{"compound": "orthorhombic BeSiS3", "space_group": "C222, #21", "method": "r²SCAN+rVV10", "formation energy [eV/atom]": -0.89}